Simulation summary

1. MgMn4GeAs2 in Aem2: DFT (r2SCAN) net spin moment 0.0 μB/atom
2. VAlNaO₄ in Cmc2₁: r²SCAN+U net spin moment 0.0 μB/atom
3. VSe₂I₂ in C2/m: r²SCAN+rVV10 net spin moment 0.0 μB/atom
4. FePO₄ in P1: DFT (r2SCAN) net spin moment 0.0 μB/atom